Computed values

DFT (r2SCAN) gives tetragonal Mo2AlSi3 (P4mm) a resistivity at 300 K of a square wire 8 nm wide in r2SCAN of 45.2 μΩ cm.
DFT (r2SCAN) gives tetragonal Li4PdH4 (I4/mmm) a resistivity at 300 K of a square wire 8 nm wide in r2SCAN of 36.5 μΩ cm.
DFT (r2SCAN) predicts that tetragonal Pd5Cu2In (P4/mmm) has a resistivity at 300 K of a square wire 8 nm wide in r2SCAN of 22.3 μΩ cm.
DFT (r2SCAN) gives ZrRu3C (Pm-3m) a resistivity at 300 K of a square wire 8 nm wide in r2SCAN of 36.9 μΩ cm.
DFT (r2SCAN) predicts that trigonal CaThAl4C4 (P-3m1) has a resistivity at 300 K of a square wire 8 nm wide in r2SCAN of 59.5 μΩ cm.
DFT (r2SCAN) gives tetragonal ordered Hf0.5Ti0.5ZnAl2 (P4/mmm) a resistivity at 300 K of a square wire 8 nm wide in r2SCAN of 21.7 μΩ cm and a thermal conductivity of the electrons at 300 K of 102 W/(m K).
DFT (r2SCAN) predicts that tetragonal YNb7Zn2 (P4/mmm) has a resistivity at 300 K of a square wire 8 nm wide in r2SCAN of 61.1 μΩ cm.
DFT (r2SCAN) gives orthorhombic Ca2Pd2Zn (Immm) a resistivity at 300 K of a square wire 8 nm wide in r2SCAN of 14.0 μΩ cm.
DFT (r2SCAN) predicts that cubic MgRh4Al3 (Im-3m) has a resistivity at 300 K of a square wire 8 nm wide in r2SCAN of 26.7 μΩ cm.
DFT (r2SCAN) predicts that cubic TiTc (Pm-3m) has a resistivity at 300 K of a square wire 8 nm wide in r2SCAN of 15.4 μΩ cm.
DFT (r2SCAN) predicts that cubic LiCa3N (Pm-3m) has a resistivity at 300 K of a square wire 8 nm wide in r2SCAN of 28.6 μΩ cm.
DFT (r2SCAN) gives hexagonal Ti4InC2S (P-6m2) a resistivity at 300 K of a square wire 8 nm wide in r2SCAN of 28.5 μΩ cm.